DFT results

Task: estimate the r²SCAN result for Ag10PtAu (space group Fmmm) (+3% biaxial strain in the (100) plane).
Answer: average volume per atom 17.7 A^3/atom

Q: What does PBEsol give for CdSn4SeTe4 (space group I4mm)?
A: The average volume per atom is 29.3 A^3/atom.

Q: What does optB88-vdW give for Ba2Bi2O2S3 (space group C2/m) (-2.25% biaxial (100) strain at constant perpendicular cell length)?
A: The calculated electronic band gap is 1.66 eV.

Task: estimate the MACE-MPA-0 (machine-learned potential) result for Cu5InTe (space group P4/mmm).
Answer: bulk modulus B_0 87 GPa

Q: What does r²SCAN give for Cs3KLi2P2 (space group Pm)?
A: The static ε_r is 14.7.

Task: estimate the PBEsol result for YIr2B2C (space group I4/mmm) (remark: without LO-TO splitting).
Answer: ω_max(Γ) 1288 cm⁻¹

Q: What does MEAM (force field) give for CoNi4 (space group Immm)?
A: The lowest q = 0 optical phonon frequency ν_opt (minus sign if imaginary) is 137.6 cm⁻¹.

Q: What does rVV10 give for 3R-niobium disulfide (applied [11-20]–[0001] shear of +1.5%)?
A: The average DOS within approximately ±0.2 eV of the Fermi level is 0.994 states/eV per atom, the mean Fermi speed is 2.068 10⁵ m/s, the E_strained − E_unstrained is 0.125 meV per atom and the shear component of the stress tensor is 0.134 GPa.

Task: estimate the PBEsol result for Y2Fe4Si3Ge (space group Amm2) (biaxially strained by -2.4% in the (001) plane).
Answer: lowest q = 0 optical phonon frequency ν_opt (minus sign if imaginary) 97.27 cm⁻¹

Task: estimate the HSE06 result for YInNb2O8 (space group P2).
Answer: calculated electronic band gap 4.81 eV

Q: What does optB88-vdW give for Al5N2P2Sb (space group R3m) (fixed Ga5N2P2Sb cell) (remark: doubtful)?
A: The average DOS within approximately ±0.2 eV of the Fermi level is 0.203 states/eV per atom.

Task: estimate the r²SCAN result for SrSn4Se5 (space group Immm).
Answer: electron effective mass 0.15 m_e

Q: What does revTPSS give for Cs2AgI (space group R3m)?
A: The calculated electronic band gap is 1.78 eV.

Task: estimate the r²SCAN result for Y2CN2O2 (space group P-3m1).
Answer: E_f -2.43 eV per atom

Q: What does PBEsol give for Mo6Ge2P (space group P-62m)?
A: The average DOS within approximately ±0.2 eV of the Fermi level is 0.810 states/eV per atom.

Q: What does PBEsol give for ScFeAu4 (space group P4/mmm)?
A: The average DOS within approximately ±0.4 eV of the Fermi level is 0.614 states/eV per atom, the spin polarization near the Fermi level is -41.04 %, the maximum phonon frequency at Γ (simulation cell) is 258.9 cm⁻¹ and the highest spin moment of any atom is 3.079 μ_B.